When a Sc₂In₂GaN₅(010) slab (space group Immm) (9.1-Å-thick slab) is calculated with r2SCAN+rVV10, the electron affinity is 3.18 eV.